DFT results

At the r2SCAN meta-GGA level, neutral v(Zn) (site 1 of 4) in Zn₄Mg₄S₅Se₃ (space group P3m1) (48-site supercell, all Δμ = 0 relative to the elemental phases) shows a formation energy of 4.64 eV. According to r2SCAN+rVV10, neutral v(Mn) in CoMnP₆ (space group C2/m) (32-site supercell, all Δμ = 0 relative to the elemental phases) has a formation energy of 3.87 eV. At the DFT (PBEsol) level, neutral Hᵢ in AlGa₅N₃P₃ (space group Cm) (36-site supercell, all Δμ = 0 relative to the elemental phases) shows a formation energy of 1.46 eV. According to SCAN, neutral v(Al) (site 3 of 4) in Al₅Ga₂InN₈ (space group Pmm2) (32-site supercell, all Δμ = 0 relative to the elemental phases) (remark: doubtful: it includes the strain energy of another functional's geometry) has a formation energy of 7.27 eV. At the r2SCAN meta-GGA level, a neutral Ga-on-Sc antisite in Sc3FeGa3Sn2 (space group P-62m) (27-atom cell, from the pure elements) shows a formation energy of 2.39 eV. At the r2SCAN meta-GGA level, neutral La(Mn) in Ir₃MnLa₂ (space group R3̄m) (24-site supercell, all Δμ = 0 relative to the elemental phases) shows a formation energy of 1.19 eV. At the DFT (PBEsol) level, neutral Fᵢ in KH₃Cu₂P₂O₈F₂ (space group C2/m) (36-site supercell, all Δμ = 0 relative to the elemental phases) (remark: doubtful) shows a formation energy of -0.74 eV. According to HSE06 hybrid DFT, neutral v(In) (site 1 of 2) in GaInN₂ (space group Cc) (32-site supercell, all Δμ = 0 relative to the elemental phases) (remark: doubtful: it includes the strain energy of another functional's geometry) has a formation energy of 6.12 eV. According to r2SCAN meta-GGA, a neutral N vacancy in W2MoN3 (space group C2) (36-atom cell, from the pure elements) has a formation energy of 0.09 eV. At the r2SCAN meta-GGA level, a neutral Zn vacancy (8-fold site) in Ca2Zn3Ga4Sn (space group P-4m2) (30-atom cell, from the pure elements) shows a formation energy of 0.38 eV. According to r2SCAN+SOC, neutral v(Ba) in Mg₁₇Ba₂ (space group R3̄m) (38-atom supercell, Ba-rich conditions) (remark: doubtful: it includes the strain energy of another functional's geometry) has a formation energy of 2.90 eV. At the r2SCAN+rVV10 level, neutral Pᵢ in Ni₁₂P₅ (space group P1̄) (34-atom supercell, P-rich conditions) shows a formation energy of 2.51 eV. According to r2SCAN meta-GGA, neutral v(La) (5-fold site) in La₈As₃P₃N (space group R3̄m) (30-site supercell, all Δμ = 0 relative to the elemental phases) has a formation energy of 3.27 eV. According to r2SCAN meta-GGA, neutral v(Se) (next to 3 Pb and 3 Sn) in SnPb₂SeTe₂ (space group P1) (24-site supercell, all Δμ = 0 relative to the elemental phases) (remark: doubtful: it includes the strain energy of another functional's geometry) has a formation energy of 2.33 eV. According to r2SCAN meta-GGA, a neutral Cu interstitial in NiAg2CuO4 (space group P2/m) (32-atom cell, from the pure elements) has a formation energy of 0.97 eV. According to DFT (PBEsol), neutral Teᵢ in Sn₃TiS₄Te₄ (space group C2/m) (36-site supercell, all Δμ = 0 relative to the elemental phases) has a formation energy of 1.09 eV.